Simulation summary

compound, symmetry, case, functional, remark, result
HfTiBr6, "P-31m, No. 162", -, vdW-DF2, -, D(E) averaged from about 0.4 eV below to about 0.4 eV above EF 0.491 states/eV per atom; spin polarisation near the Fermi level 54.67 %; largest single-site spin moment (m_max) 0.626 μB
Nb2Rh3Ni3, Pmmm, -, vdW-DF3-opt2, -, D(E) averaged from about 0.4 eV below to about 0.4 eV above EF 0.635 states/eV per atom
FeIrMnGa, F-43m, -, LDA, -, net spin moment 0.7 μB/atom
Ca2PdAl3, "R-3m, No. 166", "substitutional Ga on the Al site (Ga_{Al}), substituted fraction x = 1/12", BEEF-vdW, doubtful: it includes the strain energy of another functional's geometry, substitutional energy -0.1 eV
Sc2SbTe, P4/mmm, "(110) surface, 11.6 Å film", r²SCAN+SOC, -, D(E) averaged from about 0.2 eV below to about 0.2 eV above EF 0.557 states/eV per atom
Y2PdGe, "Amm2, No. 38", -, r²SCAN+SOC, doubtful: it includes the strain energy of another functional's geometry, enthalpy of formation -1.0 eV atom⁻¹
Ti5Mn4Co, P4/mmm, -, r2SCAN, doubtful, cell length a 2.994 Å; cell length c 14.96 Å
Ga2Al4As3Sb3, "Pm, No. 6", "neutral As monovacancy (V_{As}) (site 2 of 3), 24 atoms per supercell", AM05, -, computed occupied-unoccupied gap 0.000 eV
B1 scandium monoselenide, -, "substitutional N on the Se site (N_{Se}), substituted fraction x = 1/16", HSE06, -, D(E) averaged from about 0.4 eV below to about 0.4 eV above EF 0.484 states/eV per atom
Ge3Si, "R-3, No. 148", "substitutional Mn on the Si site (Mn_{Si}), substituted fraction x = 1/16", PBEsol, -, substitutional energy 0.6 eV
Ag4Cu, P4/mmm, "(110) surface, 4.0 Å film", SevenNet-0 (machine-learned potential), -, surface energy 0.9 J/m²
NiCu4Al2, Cm, "(010) surface, 8.9 Å film", HSEsol, -, computed bandgap 0.0 eV